Au2Ag7In3 (Amm2) by GGA-PBEsol -> DOS near E_F (about ±0.4 eV) 0.253 states/eV per atom
Mo3VS8 (Pmm2) by DFT-LDA -> DOS near E_F (about ±0.4 eV) 0.242 states/eV per atom